First-principles data

Calculations on monoclinic Zn2CdSSe2 in No. 8 (+3% uniaxial strain along [100], other dimensions held) with PBEsol (remark: without LO-TO splitting) yield an ω_max(Γ) of 280 cm⁻¹.